First-principles data

formula & symmetry & system & expt. & functional & remark & net magnetic moment [μB per atom] \\
\hline
MgVI4 & #12 & moments aligned in the same direction & - & TPSSh & - & 0.50 \\
Pu2Ni & P-62m & - & - & PBEsol & not the ground state & 3.70 \\
Sr2FeO3Cl & #129 & same cell size and shape as Ca2FeO3Cl & - & optB88-vdW & - & 0.60 \\
VRuFePt & #47 & - & - & AM05 & doubtful & 0.47 \\
BaTi2AlO6 & #8 & uniaxially strained by +1% along [001] & - & HSE06 & - & 0.10 \\
CoNi & #129 & - & Co0.5Ni0.5 (alloy, fcc, Fm-3m): saturation moment per atom 1.173 μB (298 K) & SCAN & - & 1.26 \\
FePd5 & #65 & - & - & mBEEF & - & 0.87 \\
WCo2 & #227 & antiferromagnetic order between adjacent (001) planes & - & r2SCAN & - & 0.00 \\
C6H18Cr2N12 & #148 & - & - & LDA & - & 0.16 \\
PbNi2Br6 & #162 & - & - & LDA & - & 0.44 \\
MnCo7 & Fm-3m & at 3 GPa & - & OFR2 & - & 1.70 \\
Fe5Pb & #164 & ferromagnetic order & - & WC & - & 1.91 \\